| Crystal | Theory | Remark | Result |
|---|---|---|---|
| gas-phase ligand-exchange reaction MoOF4 + Al(C2H5)3 → MoO(C2H5)F3 + Al(C2H5)2F | r2SCAN-D4//ωB97X-D3(BJ) | not checked against measurements | enthalpy of reaction at 298 K -87.8 kJ/mol |
| gas-phase ligand-exchange reaction WH2(O)Cl2 + SiH4 → WH3(O)Cl + SiH3Cl | ωB97M-V//ωB97X-D3(BJ) | not checked against measurements | enthalpy of reaction at 298 K 10.7 kJ/mol; ΔrG(100 °C, 1 bar) 4.6 kJ/mol; ΔrG(200 °C, 1 bar) 2.9 kJ/mol; ΔrG(300 °C, 1 bar) 1.2 kJ/mol; ΔrG(400 °C, 1 bar) -0.5 kJ/mol |
| the gas-phase ligand exchange Nb(N(CH3)2)5 + SiH2Cl2 → Nb(N(CH3)2)4Cl + SiH2ClN(CH3)2 | r2SCAN-D4//ωB97X-D3(BJ) | not checked against measurements | enthalpy of reaction at 298 K -78.2 kJ/mol |
| gas-phase ligand-exchange reaction GeH3Cl + SiH4 → GeH4 + SiH3Cl | PW6B95-D3(BJ)//ωB97X-D3(BJ) | not checked against measurements | enthalpy of reaction at 298 K -19.6 kJ/mol |
| the gas-phase protolysis InH2Cl + H2 → InH3 + HCl | PW6B95-D3(BJ)//ωB97X-D3(BJ) | - | enthalpy of reaction at 298 K 116.9 kJ/mol |
| MoBr4 + HCOOH → Mo(HCOO)Br3 + HBr (gas-phase protonolysis) | ωB97M-V//ωB97X-D3(BJ) | this method missed its lab check on transition metals' reaction enthalpies | enthalpy of reaction at 298 K 17.0 kJ/mol; ΔrG(100 °C, 1 bar) 20.8 kJ/mol; ΔrG(200 °C, 1 bar) 21.2 kJ/mol; ΔrG(300 °C, 1 bar) 21.3 kJ/mol; ΔrG(400 °C, 1 bar) 21.2 kJ/mol |
| the gas-phase abstraction IrCl(CO)3 + CH3 → Ir(CO)3 + CH3Cl | r2SCAN-D4//ωB97X-D3(BJ) | the same calculation in ωB97M-V missed its lab check on transition metals' reaction enthalpies; strong spin-orbit coupling is left out | enthalpy of reaction at 298 K 42.1 kJ/mol |
| gas-phase ligand-exchange reaction CuI + SiH(CH3)3 → CuH + SiI(CH3)3 | PW6B95-D3(BJ)//ωB97X-D3(BJ) | not checked against measurements | enthalpy of reaction at 298 K 66.4 kJ/mol |